DFT results

When La3Ni3Bi4 (I-43d) is calculated with r2SCAN meta-GGA, the electric field gradient (EFG) Vzz at lanthanum nuclei is 6.58 ×10²¹ V/m², the EFG asymmetry (La) is 0.00, the abs(CQ) for La is 32.8 MHz, the highest pure quadrupole resonance frequency of lanthanum is 7.02 MHz, the electric field gradient (EFG) Vzz at nickel nuclei is 0.53 ×10²¹ V/m² and the EFG asymmetry (Ni) is 0.00. When W3MoTe6Se2 (P-6m2) is calculated with r²SCAN+rVV10, the calculated direct gap Eg,dir with spin-orbit coupling included is 0.14 eV. When Ca4PdPt3 (P4/mmm) is calculated with r2SCAN meta-GGA, the Ca 3d partial density of states at the Fermi level per eV per Ca atom is 0.13, the Pd 4d partial density of states at the Fermi level per eV per Pd atom is 0.12 and the Pt 5d partial density of states at the Fermi level per eV per Pt atom is 0.12. When Zr4TcZn3 (P4/mmm) is calculated with r2SCAN meta-GGA, the Zr 4d partial density of states at the Fermi level per eV per Zr atom is 0.60, the Tc 4d partial density of states at the Fermi level per eV per Tc atom is 0.29 and the Zn 3d partial density of states at the Fermi level per eV per Zn atom is 0.010. When Ca2Cu3Ga2 (C2/m) is calculated with r2SCAN meta-GGA, the modulus of rigidity (G) is 28.0 GPa, the E is 73.0 GPa, the Poisson's ratio is 0.30, the mass per unit volume is 5.14 g/cm^3, the K is 60.5 GPa and the AU is 1.9. We ran r²SCAN+rVV10 on CaGd2Te4 (P2/m) and found that its ΔE to next VB (same spin) is 0.00 eV. When Ra2AmOsO6 (Fm-3m) is calculated with r2SCAN meta-GGA, the position of the reflectivity dip is 610 nm and the dip reflectance is 10 %. When Y3Mg2Cu7 (R-3m) is calculated with r2SCAN meta-GGA, the perceptual lightness L* is 82, the CIELAB red-green coordinate a* is -1, the CIELAB b* is 13 and the CIELAB chroma C* is 13. When BaMo6Te8 (R-3) is calculated with r²SCAN+rVV10, the abs(CQ) for Mo is 1.83 MHz and the highest pure quadrupole resonance frequency of molybdenum is 0.512 MHz. When SrAcScO4 (I4mm) is calculated with r²SCAN + spin-orbit coupling, the spin-orbit-induced spin splitting in the valence band is 110 meV and the conduction band spin-splitting energy is 0.00 meV. When Ca2AlNbO6 (C2/m) is calculated with r2SCAN meta-GGA, the effective mass of electrons is 1.40 m₀. We ran r2SCAN meta-GGA on MoIr3 (P6_3/mmc) and found that its reflectance at a wavelength of 450 nm is 63 %, its reflectance at a wavelength of 550 nm is 61 %, its reflectance at a wavelength of 633 nm is 59 % and its reflectance at a wavelength of 650 nm is 59 %.